DFT results

## ScY<sub>2</sub>AlO<sub>6</sub> (space group R3, no. 146)
PBE results
electron band mass: 2.08 m_0

## InAlP<sub>2</sub> (space group P3m1, no. 156)
PBEsol results
electron band mass: 0.38 m_0

## Rb<sub>6</sub>ClBr<sub>5</sub> (space group C2/m, no. 12), +0.5% isotropic strain within the (100) plane
r2SCAN results
electron band mass: 0.34 m_0

## LaTiNO2 (space group Pmma)
mBJ results
remark: doubtful
electron band mass: 0.69 m_0